First-principles data

r²SCAN gives an O atom (bonded to 2 Ga and 1 Zn; 3.97 Å from the defect) at interstitial H (charge +1; as a hydroxyl; nearest metals Zn at 2.3 Å, Zn at 2.4 Å, Ga at 2.8 Å, Zn at 3.1 Å and Ga at 3.2 Å) in amorphous oxide with a metal composition of In:Ga:Zn = 1:1:2 (remark: not checked against measurements; a learned potential made the glass; without the cell's charged background, about 0.2 eV higher per unit of positive charge; with the core hole its sign may differ) an initial-state O 1s binding energy relative to the average for oxygen in the defect-free film of 0.52 eV and an initial-state O 1s core-level binding energy shift relative to the same atom in the defect-free structure of -0.04 eV.
r²SCAN gives an O atom (bonded to 2 In and 1 Zn; 2.79 Å from the defect) at an O vacancy (charge 0; the missing O was bonded to 2 In and 1 Zn; nearest metals In at 1.6 Å, Zn at 1.6 Å, In at 2.1 Å, Zn at 2.9 Å and Zn at 3.2 Å) in amorphous ternary oxide containing indium and zinc in a mole ratio of 1 to 2 (remark: not checked against measurements; a learned potential made the glass; with the core hole its sign may differ) an initial-state O 1s binding energy relative to the average for oxygen in the defect-free film of 0.26 eV and an initial-state O 1s core-level binding energy shift relative to the same atom in the defect-free structure of -0.07 eV.
r²SCAN gives an O atom (bonded to 2 In and 1 Ga; 3.16 Å from the defect) at an O vacancy holding one H (charge +1; as H on metal; the missing O was bonded to 2 In and 2 Zn; nearest metals Zn at 1.9 Å, Zn at 1.9 Å, In at 2.1 Å, In at 2.5 Å and Zn at 3.7 Å) in amorphous In-Ga-Zn oxide (In:Ga:Zn = 3:1:1) (remark: not checked against measurements; a learned potential made the glass; without the cell's charged background, about 0.2 eV higher per unit of positive charge; with the core hole its sign may differ) an initial-state O 1s binding energy relative to the average for oxygen in the defect-free film of 0.50 eV and an initial-state O 1s core-level binding energy shift relative to the same atom in the defect-free structure of 0.28 eV.
r²SCAN predicts that an O atom (bonded to 2 In and 1 Ga; 2.75 Å from the defect) at an O vacancy (charge 0; the missing O was bonded to 3 Ga; nearest metals Ga at 1.5 Å, Ga at 2.0 Å, Ga at 2.1 Å, In at 3.5 Å and Ga at 3.7 Å) in amorphous In-Ga oxide (In:Ga = 1:5) (remark: not checked against measurements; a learned potential made the glass; with the core hole its sign may differ) has an initial-state O 1s binding energy relative to the average for oxygen in the defect-free film of -0.67 eV and an initial-state O 1s core-level binding energy shift relative to the same atom in the defect-free structure of 0.24 eV.